Simulation summary

Compound & Symmetry & System & Functional & Remark & Result \\
\hline
K2MgSnTe4 & I-42m & neutral K vacancy, 32-atom cell & HSEsol & doubtful & M$_{tot}$ per cell 1 μB \\
MoNb$_2$SnS$_8$ & P3m1 & Ta-on-Nb substitution (TaNb) (site 2 of 2), 1 in 6 & HSE06+D3(BJ) & doubtful & M$_{tot}$ per cell 5.752 μB \\
PtSrO$_3$ & Cmcm & neutral H interstitial ($\mathrm{H_{i}}$), 30-atom cell & DFT (LDA) & doubtful: the moment doesn't fit the electron count, so bands are partly filled on this k-mesh & M$_{tot}$ per cell 0.755 μB; largest single-site spin moment (m$_{max}$) 0.191 μB \\
CuCaF$_5$ & C2/c & O-on-F substitution (OF) (site 1 of 3), 5% O & DFT-r2SCAN & not the ground state & M$_{tot}$ per cell 9 μB; largest single-site spin moment (m$_{max}$) 1.261 μB \\
Ag$_2$Ba$_2$SeTeF$_2$ & P4mm & neutral H interstitial ($\mathrm{H_{i}}$), 32-atom cell & EV93 & - & M$_{tot}$ per cell 0.999 μB; largest single-site spin moment (m$_{max}$) 0.202 μB \\
rhombohedral double perovskite TaBiBa$_2$O$_6$ & - & C-on-O substitution (CO), 1 in 18 & EV93 & - & M$_{tot}$ per cell 2.004 μB; largest single-site spin moment (m$_{max}$) 0.747 μB \\
Zn$_2$Cd$_5$S$_4$Se$_3$ & R3m & neutral Cd-site vacancy (VCd) (site 5 of 5), 42-atom cell & optB88-vdW & doubtful & M$_{tot}$ per cell 0.015 μB \\
Tl$_4$SiS$_4$ & Cc & Cd-on-Tl substitution (CdTl) (site 1 of 4), 6.25% Cd & DFT-PBEsol & doubtful & M$_{tot}$ per cell 0.333 μB; largest single-site spin moment (m$_{max}$) 0.047 μB \\
TlHgInCl6 & P312 & neutral In interstitial, 27-atom cell & DFT-r2SCAN & - & M$_{tot}$ per cell 1 μB; largest single-site spin moment (m$_{max}$) 0.354 μB \\
Mg3Cd3Se4Te2 & P3m1 & As substituting for Te (next to 4 Cd), 1 in 8 & DFT-PBEsol & doubtful: the moment doesn't fit the electron count, so bands are partly filled on this k-mesh & M$_{tot}$ per cell 0.556 μB; largest single-site spin moment (m$_{max}$) 0.143 μB \\
scheelite-type MoSrO$_4$ & I4$_1$/a & vanadium-on-Sr substitution, 1 in 8 & vdW-DF-cx & - & M$_{tot}$ per cell 3 μB; largest single-site spin moment (m$_{max}$) 2.638 μB \\
trirutile Ta$_2$ZnO$_6$ & - & Te-on-Ta substitution (TeTa), 1 in 8 & TASK & - & M$_{tot}$ per cell 0.992 μB; largest single-site spin moment (m$_{max}$) 0.219 μB \\
VPbAsO$_6$ & P312 & neutral O-site vacancy ($\mathrm{v_{O}}$), 27-atom cell & LDA+U & - & M$_{tot}$ per cell 1.998 μB; largest single-site spin moment (m$_{max}$) 0.964 μB \\
ZnTe & P6$_4$22 & Cr-on-Zn substitution (CrZn), 1 in 12 & PBEsol+SOC & - & M$_{tot}$ per cell 4.014 μB; largest single-site spin moment (m$_{max}$) 3.666 μB; largest single-atom μ$_{orb}$ (magnitude) 0.012 μB \\
lime (CaO) & - & Br-on-O substitution (BrO), 1 in 16 & DFT-HSE06 & doubtful & M$_{tot}$ per cell 0.000 μB; largest single-site spin moment (m$_{max}$) 0.000 μB \\
Ag$_3$PSe$_4$ & Pmn2$_1$ & Ni-on-Ag substitution (NiAg) (site 2 of 2), 1 in 12 & DFT-r2SCAN & - & M$_{tot}$ per cell 1 μB; largest single-site spin moment (m$_{max}$) 0.834 μB \\